compound; space group; case; functional; remark; result
4H-SiC; P63mc; vanadium (V, which isn't a vacancy) on Si's site next to interstitial H, 4H polytype, charge -1, spin 1/2, on the hexagonal site of Si, about Cs symmetry, nucleus: V with 1 H at 1.66 Å and 4 C at 1.97 to 2.07 Å, part of the defect and with the most spin; DD-PBE0 on HSE06 geometries; a mean over unlike nuclei or directions; net unpaired spin inside the atomic Voronoi polyhedron 0.948 electrons
Ni₂Al₃; P3̄m1; sulfur diffusing interstitially, host Ni pushed off its site and replaced by S in the relaxed initial state; PBEsol on rescaled r2SCAN geometries; "not checked against measurements; the lowest interstitial has a host atom off its site, which may take a high barrier to reach; in the undisturbed crystal it would dissolve less, bind to vacancies more strongly and perhaps move faster; reaching this path from the most stable site may cost more"; "classical (001) in-plane migration barrier (no ZPE) 0.70 eV; energy barrier to diffusion parallel to the (001) plane with zero-point vibrational energy from r2SCAN 0.68 eV"
Ti diffusion along the Ru(0001)/N-terminated TiN(111) coincidence interface; -; 16:13 supercell match, relative rotation 13.9°, with the strain (0.3% and 0.3%) applied to TiN; r²SCAN; "this method missed its lab check; an idealized interface"; "energy of substitutional Ti relative to the lowest-energy Ti configuration there 0.00 eV; excess energy of the Ti_Ru–V_Ru defect complex over the most favorable Ti state there 0.95 eV"
lanthanum–scandium co-doped tetragonal ZrO₂ (P42/nmc), on 6.25% and 6.25% of cation sites respectively, with 3.12% of O sites vacant as compensation; -; stress-free, Zr₂₈La₂Sc₂O₆₂ SQS supercell, one configuration; HSE06 on r2SCAN+rVV10 geometries; "not checked against measurements; the tetragonal cell is distorted, and is tetragonal only on average"; theoretical energy gap (counting any defect levels) 5.5 eV